At the r2SCAN+rVV10 level, HgCPN [P21/m] (remark: doubtful: the cell and its end members may not have kept one structure) shows a mixing enthalpy with respect to P21/c HgCN2 and P21/c HgCP2 of -210.3 meV atom⁻¹.

At the LDA level, Hg2C2P3N [P21] (remark: doubtful: it includes the strain energy of another functional's geometry) shows a mixing enthalpy with respect to P21/c HgCN2 and P21/c HgCP2 of -66.46 meV atom⁻¹.